Calculated properties

| Formula | Symmetry | System | Functional | Remark | Result |
|---|---|---|---|---|---|
| SrMgZn2Ga2 | P-3m1, #164 | - | PET-OMat-S (machine-learned potential) | without LO-TO splitting | top zone-centre optical mode 193 cm^-1 |
| BaPtTeS6 | P-31c, #163 | - | MS2 | doubtful: it includes the strain energy of another functional's geometry | formation energy from the elements -0.5 eV/atom |
| ordered Ba0.5Sr0.5Sn2 | P2/m, #10 | - | BEEF-vdW | - | formation energy from the elements -0.5 eV/atom |
| FeCo4Mn | P6/mmm, #191 | - | PBEsol | - | average DOS within approximately ±0.2 eV of the Fermi level 1.581 states/eV per atom; spin polarisation near the Fermi level -16.20 %; largest on-site spin moment 2.536 μB; orbital magnetic moment of the most magnetic element 0.007 μB |
| Mn2Co3In | Cmmm, #65 | using the Mn2Co3Al cell parameters | PBEsol | - | net spin moment 1.3 μ_B/atom |
| carbon dioxide | C2/c, #15 | under 3 GPa | rVV10 | - | m_e* 0.68 m_e |
| Sr2CaGa2P4 | P1, #1 | +1% strain applied along the [100] axis | GLLB-SC | - | calculated minimum direct energy gap 2.378 eV |
| LuScC3N6 | Cm, #8 | - | TASK | - | m_e* 1.08 m_e |
| Lu2NbVO8 | C2, #5 | under 3 GPa | vdW-DF-cx | - | calculated minimum direct energy gap 2.602 eV |
| Tl2YBiS4 | Imma, #74 | - | PET-OMAD-S (machine-learned potential) | - | formation energy from the elements -0.9 eV/atom |
| InAl2P2Sb | Cm, #8 | - | r²SCAN | - | polycrystalline shear wave velocity 3.144 km/s; θ_D from elastic constants 356.8 K |
| Ba4Ga6O12S | I-43m, #217 | - | SevenNet-l3i5+D3(BJ) (machine-learned potential) | - | bulk elastic modulus 69 GPa |